Simulation summary

Crystal, Space group, System, Functional, Remark, Result
N1 V2, P-31m, "oxygen trapped by the nitrogen vacancy, energetically preferred site on the N sublattice", RPBE on rescaled r2SCAN geometries, not checked against measurements; includes the vacancy's move to another kind of site, log10 of the vacancy-to-host-atom ratio at which half of the oxygen is trapped at 100 °C -25.9; log10 of the vacancy-to-host-atom ratio at which half of the oxygen is trapped at 400 °C -14.2; log10 of the vacancy-to-host-atom ratio at which half of the oxygen is trapped at 800 °C -8.8
F-terminated α-cristobalite SiO2(101) (4.9 F nm⁻²), -, "etch step (*O)2SiF2 + Cl2(g) → (*O)SiClF2 + *OCl (Cl2 breaking the Si-O back bond; once the site has reacted with 1 HF), simulation box with 1.63 nm² in-plane area", r2SCAN+rVV10, charges from the smooth valence density, "net Bader charge on the atoms originating from the gas, with the products adsorbed -0.49 e"
Mg1 O1, -, "interstitial H atom, N↑ − N↓ equivalent to 0 μB at q = +1 and 1 μB at q = 0", HISS, one charge is never the lowest (negative U); one vibration describes it poorly; from an extrapolated curve; such values missed their lab check, "Huang–Rhys factor on the q = 0 potential energy surface, starting from the q = +1 structure 47"
the reaction (MeCp)* → cyclo[C(CH2)CHCHCHCH]* + H* on Si-terminated HfSi(210) (axes b < c < a), -, -, harmonic transition-state theory on rev-vdW-DF2, this method missed its lab check on barriers, "log10 k_f(200 °C) in s⁻¹ 2.9; log10 k_f(300 °C) in s⁻¹ 4.5; log10 k_f(400 °C) in s⁻¹ 5.7; log10 k_b (s⁻¹ per site, unit coverages) at 300 °C 6.8"